First-principles data

Task: estimate the r²SCAN-D4/SMD//B3LYP-D4 result for Si-N bond breaking by H2O (aqueous, Si3N4 cluster model SiF3-NHSiH3) (pure water, 3 explicit water molecules added, via the associative pathway) (remark: this method missed its lab check).
Answer: ΔG of the product complex vs. separated reactants (25 °C) -53.4 kJ mol⁻¹

Task: estimate the r2SCAN meta-GGA result for H interstitial defect in amorphous In2O3 (charge +1, hydroxyl O bonded to In at 2.18, 2.18 and 2.57 Å, next O at 2.4 Å from H) (remark: a learned potential made the glass; this method's wavenumbers just missed their lab check).
Answer: harmonic O–H bond-stretching wavenumber 3694 1/cm, d(O–H) 0.970 Å and q_Bader(H) 0.58 e

Q: What does rev-vdW-DF2 give for the band of the antisymmetric deformation of CH3 bonded to Si (6 modes per cell) at the reacting site after the step O-H* + SiMe3Cl → O-SiMe3* + HCl on hydroxyl-covered (0001) face of alpha-Al2O3 with 15.3 bridged OH groups/nm² (1.4 nm² supercell) (remark: not checked against measurements; the product may have lower forms)?
A: The infrared intensity per cell for polarization perpendicular to the surface is 8.7 km/mol.

Q: What does r²SCAN+rVV10 give for a free-standing (111) film of 5 cation layers cut from rhombohedral (R3) HfO2 (indexed on a 5.1 × 5.1 × 5.1 Å cell, with 1 × (F⁻ added on the positive face and O replaced by F on the negative face) per 44 Å² cell) (remark: not checked against measurements; it may have no barrier to the lower form; only metastable)?
A: The mean bond length of F bound to 1 cation (at the polarization's positive face) is 1.93 Å, the mean Bader charge of F bound to 1 cation (at the polarization's positive face) is -0.71 e, the average bond length of 2-fold coordinated O at the positive polar surface is 1.98 Å, the average Bader charge of O_2c on the P+ surface is -1.24 e, the average bond length of 3-fold coordinated O at the positive polar surface is 2.14 Å and the average Bader charge of O_3c on the P+ surface is -1.33 e.

Q: What does r²SCAN-D4/SMD//B3LYP-D4 give for the aqueous oxidation of the Ge-H bond of GeH(SiH3)(OH)-H (a cluster model of SiGe) by HO2⁻ (3 further explicit waters, etchant at 1 mol/L, multistep oxidation) (remark: this method missed its lab check)?
A: The Gibbs energy change ΔG for forming the prereaction complex from the separated reactants at 25 °C is 2.5 kJ mol⁻¹, the relative Gibbs energy of the intermediate adduct (25 °C, separated reactants taken as zero) is 14.1 kJ mol⁻¹, the Gibbs free energy change from the free reactants to the second transition state (H–O bond forms as the Ge–H and O–O bonds break) at 25 °C is 68.3 kJ mol⁻¹ and the ΔG of the product complex vs. separated reactants (25 °C) is -369.5 kJ mol⁻¹.

Q: What does one-shot HSE06 on r²SCAN+rVV10 orbitals and geometries give for an isolated slab with 8 metal-atom layers built from bulk P21/c ZrO2 in the (111) orientation (pristine surfaces, 2D lattice optimized, areas of the initial as-cut cell) (remark: not checked against measurements)?
A: The surface energy (mean of both faces) is 1.19 J m-2 and the relative energy with the bulk monoclinic (P21/c) phase set to zero is 229.8 meV per cation.

Q: What does r²SCAN+rVV10//rev-vdW-DF2 give for H2O adsorbed on Ni(111) (remark: the same calculation in rev-vdW-DF2 missed its lab check on binding energies)?
A: The Gibbs free energy change on adsorption (harmonic) at 200 °C and 10 Pa is 0.44 eV, the Gibbs free energy change on adsorption (harmonic) at 300 °C and 10 Pa is 0.65 eV and the Gibbs free energy change on adsorption (harmonic) at 400 °C and 10 Pa is 0.84 eV.

Task: estimate the r2SCAN meta-GGA result for a free-standing (100) nanofilm (thickness 0.65 nm) of orthorhombic TiSi in Pnma, No. 62 (8 atomic layers thick, Ti surface and Si subsurface layers on each side, 0.86 Å apart before relaxation) (remark: this method missed its lab check on elements' work functions).
Answer: WF 2.97 eV